Simulation summary

(110) MgF<sub>2</sub> surface, ligand transfer F* + AlCl3 → Cl* + AlFCl2, which hands Cl to a top Mg atom (originally bonded to 5 F), 1.58 nm² supercell by r²SCAN+rVV10 (remark: the ligand ends on another atom) => product-state Cl-Mg distance between the atoms intended to bond 3.78 Å